Computed values

compound & symmetry & case & measured & functional & remark & result \\
\hline
Cu$_{3}$Zr$_{5}$ & P4/mmm, No. 123 & +1% biaxial strain in the (001) plane & - & MACE-MPA-0 (machine-learned potential) & - & volume 19.2 Å3/atom \\
orthorhombic GeS & - & +1.8% shear strain between [100] and [010] & - & rev-vdW-DF2 & - & CBM effective mass 0.26 m_0 \\
Co6RuNi & Pmm2 & - & - & LDA & doubtful: it includes the strain energy of another functional's geometry & formation energy from the elements 0.09 eV per atom \\
C$_{2}$H$_{6}$Hg$_{2}$O$_{6}$Se$_{2}$ & C2/c, No. 15 & at 6 GPa & - & r2SCAN+D3(BJ) & - & volume 10.8 Å3/atom \\
TiGe & Cmmm, No. 65 & on the lattice of TiSi & - & HSE06 & - & theoretical energy band gap 0.00 eV \\
α-CW$_{2}$ & P$\bar{3}$m1, No. 164 & - & CW2 (hexagonal): band gap 0 eV (a metal, no gap) & HSE06 & - & theoretical energy band gap 0.00 eV \\
RuW$_{5}$Mo$_{6}$ & Immm, No. 71 & - & - & r²SCAN & - & DOS within ~0.4 eV of E$_{F}$ 0.726 states/eV per atom \\
Ni$_{2}$Co & P$\bar{3}$m1, No. 164 & - & - & PBEsol & - & DOS within ~0.2 eV of E$_{F}$ 1.185 states/eV per atom; average Fermi velocity 3.079 10⁵ m/s; spin polarisation near the Fermi level -73.70 %; largest on-site spin moment 1.668 μ_B; MAE per atom (> 0 for easy axis) 0.100 meV/atom; MAE per unit volume (positive for easy-axis anisotropy) 1.538 MJ/m³ \\
TaNb2WSe8 & P-6m2 & - & - & r2SCAN+rVV10 & - & unit-cell parameter a 3.421 Å; cell parameter along the c axis 26.06 Å; density 7.432 g/cc; average distance from each atom to its closest neighbor 2.583 Å \\
In$_{2}$BP$_{2}$As & I$\bar{4}$m2, No. 119 & - & - & MS2 & doubtful: it includes the strain energy of another functional's geometry & formation energy from the elements 0.09 eV per atom \\
Y6Al2CN & P4/mmm & - & - & OFR2 & - & theoretical energy band gap 0.00 eV \\
Hf6MnAs2 & P-62m & - & - & PBEsol & - & DOS within ~0.2 eV of E$_{F}$ 0.821 states/eV per atom; spin polarisation near the Fermi level 7.29 %; largest on-site spin moment 0.811 μ_B \\
SrSbAsO6 & P-31m & - & - & TASK & - & CBM effective mass 0.71 m_0 \\
Cu$_{2}$Au$_{3}$ & P$\bar{3}$m1, No. 164 & +1.2% uniaxial strain along [11-20] & - & PBEsol & - & volume 15.9 Å3/atom \\
PdMoTiHf & P4mm, No. 99 & +2.4% biaxial strain in the (001) plane & - & HSE06 & - & DOS within ~0.2 eV of E$_{F}$ 0.500 states/eV per atom; average Fermi velocity 5.490 10⁵ m/s \\
IrSm$_{5}$LaSe$_{2}$ & Amm2, No. 38 & - & - & MACE-MPA-0 (machine-learned potential) & - & minimum optical phonon frequency ω$_{min}$ at the Γ point (imaginary modes negative) 24.06 cm^-1 \\